First-principles data

Calculations on Mg5ZnO6 (P-3m1) (+2.25% biaxial strain in the (0001) plane) with r2SCAN yield an E_strain of 11.05 meV/atom and an avg. in-plane stress (+ = tension) of 8.450 GPa.
Calculations on Pb2SnSSe2 (P-3m1) (biaxially strained by -1% in the (10-10) plane) with vdW-DF2 yield an E_strain of 1.587 meV/atom and an avg. in-plane stress (+ = tension) of -0.827 GPa.
With PBEsol, we obtain for enargite-type Cu3PS4 (+1.6% biaxial (001) strain at constant perpendicular cell length) an E_strain of 5.511 meV/atom and an avg. in-plane stress (+ = tension) of 3.181 GPa.
Calculations on Hf4TiS6Se4 (P3m1) (ε_[1-100] = -1%, uniaxial) with rVV10 yield an E_strain of 0.746 meV/atom and a stress along the uniaxial loading direction (positive for tension) of -1.169 GPa.